DFT results

[r2SCAN meta-GGA] Yb2MgRuO6 [R-3, No. 148]: absolute local spin moment on Yb including SOC = 0.61 μ_B, absolute local spin moment on Ru including SOC = 1.37 μ_B
[r2SCAN meta-GGA] Tl4PuO5 [I4/m, No. 87]: absolute local spin moment on Pu including SOC = 1.79 μ_B
[r2SCAN meta-GGA] V2WMn [P4/mmm, No. 123]: absolute local spin moment on V including SOC = 1.27 μ_B, absolute local spin moment on Mn including SOC = 2.84 μ_B
[r2SCAN meta-GGA] AcON [C2/m]: absolute local spin moment on N including SOC = 0.26 μ_B
[r2SCAN meta-GGA] Sc4CoNi2Au [R-3m, No. 166]: absolute local spin moment on Co including SOC = 1.42 μ_B, absolute local spin moment on Ni including SOC = 0.47 μ_B
[r²SCAN+rVV10] Cs3Ba2NpSe6 [C2/m]: absolute local spin moment on Np including SOC = 2.42 μ_B
[r2SCAN meta-GGA] Ca3PtO6 [R-3]: absolute local spin moment on Pt including SOC = 0.43 μ_B, absolute local spin moment on O including SOC = 0.12 μ_B, total spin moment (SOC included) = 1.37 μB per formula unit
[r2SCAN meta-GGA] Gd2NpN4 [Pbam, No. 55]: absolute local spin moment on Gd including SOC = 6.85 μ_B, absolute local spin moment on Np including SOC = 0.94 μ_B
[r²SCAN+rVV10] K2UZr2S6 [C2/m, No. 12]: absolute local spin moment on U including SOC = 2.08 μ_B
[r2SCAN meta-GGA] K2NpTaO6 [Fm-3m, No. 225]: absolute local spin moment on Np including SOC = 1.68 μ_B
[r²SCAN+rVV10] Fr2U3S6 [C2/m, No. 12]: absolute local spin moment on U including SOC = 2.22 μ_B, total spin moment (SOC included) = 7.65 μB per formula unit
[r2SCAN meta-GGA] FeRhPtGa [I-4m2]: absolute local spin moment on Fe including SOC = 3.37 μ_B, absolute local spin moment on Rh including SOC = 0.52 μ_B, absolute local spin moment on Pt including SOC = 0.26 μ_B, total spin moment (SOC included) = 4.04 μB per formula unit
[r2SCAN meta-GGA] LaZr2Sn [Cmcm, No. 63]: absolute local spin moment on La including SOC = 0.19 μ_B, total spin moment (SOC included) = 0.52 μB per formula unit
[r2SCAN meta-GGA] LiAc2PtO6 [P21/c, No. 14]: absolute local spin moment on Pt including SOC = 0.22 μ_B, total spin moment (SOC included) = 0.65 μB per formula unit
[r2SCAN meta-GGA] Sc6RhSb2 [P-62m]: absolute local spin moment on Rh including SOC = 0.15 μ_B, total spin moment (SOC included) = 3.36 μB per formula unit
[r²SCAN+rVV10] Cs3Y2ZrTe6 [C2/m, No. 12]: absolute local spin moment on Zr including SOC = 0.52 μ_B